DFT results

1. MnNi₂SeO₆ (R3, no. 146): PBE+U formation energy -1.3 eV per atom
2. TiSnSe₄, 2D sheet: vdW-DF2 (remark: doubtful: it includes the strain energy of another functional's geometry) formation energy -0.5 eV per atom
3. Ca₃Gd₄Pt₄Sn₁₃ (P4/m, no. 83): PBE+U formation energy -0.7 eV per atom
4. NaBH₈O₇ (P1̄, no. 2): MACE-MPA-0+D3(BJ) (machine-learned potential) formation energy -1.4 eV per atom [lab value: formation enthalpy -2114.2 kJ/mol (298 K)]
5. SnSiTe (P4/nmm, no. 129): PBE+D3(BJ) formation energy 0.1 eV per atom
6. ZnPbSSe (R3m, no. 160): GGA-PBE formation energy -0.5 eV per atom
7. WTeCrMoS₁₂ (P4, no. 75): GGA-PBEsol formation energy -0.2 eV per atom
8. AgNbP₂ (R3̄m, no. 166): TPSS (remark: doubtful: it includes the strain energy of another functional's geometry) formation energy -0.1 eV per atom
9. Bi2RuFeO6 (R3): r²SCAN formation energy -1.3 eV per atom
10. MnFe2PtNi12 (R-3m): GGA-PBEsol formation energy -0.1 eV per atom
11. GeCo (Pm3̄m, no. 221), ferromagnetic configuration: GGA-PBEsol (remark: doubtful: it includes the strain energy of another functional's geometry) formation energy -0.1 eV per atom
12. Pb₂TiSnO₆ (P4/mmm, no. 123): r²SCAN (remark: doubtful: it includes the strain energy of another functional's geometry) formation energy -2.1 eV per atom
13. ZrNF (F4̄3m, no. 216): GGA-PBE (remark: doubtful: it includes the strain energy of another functional's geometry) formation energy -2.3 eV per atom
14. ZrWO5 (I4mm): revPBE formation energy -2.5 eV per atom
15. ErNbO₂ (R3̄m, no. 166): GGA-PBEsol formation energy -2.3 eV per atom
16. ScInAlN₃ (Imm2, no. 44): GGA-PBEsol formation energy -1.0 eV per atom